In2SeS [P-6m2] by r²SCAN+rVV10 => bulk modulus 30 GPa
MgHfPt2 [Fm-3m] by r2SCAN => bulk modulus 171 GPa
Mg3ZnSe4 [Pmn21] by r2SCAN => bulk modulus 53 GPa
S5 Se1 Y4 [C2/m, No. 12] by r2SCAN => bulk modulus 43 GPa
Cs3VF8 [P63mc] by r²SCAN+U => bulk modulus 26 GPa
Ta4CoC2 [Cmcm] by r2SCAN => bulk modulus 268 GPa
Pd1 Sb3 [Im-3, No. 204] by r2SCAN => bulk modulus 76 GPa
Ca3 O6 Ru1 [R-3, No. 148] by r2SCAN => bulk modulus 115 GPa
O6 Sr4 Zr1 [R-3c, No. 167] by r2SCAN => bulk modulus 95 GPa
C1 La5 O4 [Immm, No. 71] by r2SCAN => bulk modulus 122 GPa
Pa1 Pb3 [Pm-3m, No. 221] by PBEsol => bulk modulus 76 GPa
InAlO3 [Pnma] by r2SCAN => bulk modulus 220 GPa
Fe2 Se2 Tl1 [Cmcm, No. 63] by r2SCAN => bulk modulus 43 GPa
Hf3ZrN [Cm] by r²SCAN+rVV10 => bulk modulus 140 GPa
O2 Sb1 Ti2 [I4/mmm, No. 139] by r2SCAN => bulk modulus 112 GPa
orthorhombic silver indium sulfide by r²SCAN+rVV10 => bulk modulus 61 GPa [observed: AgInS2 (chalcopyrite, I-42d): bulk modulus 54.1 GPa]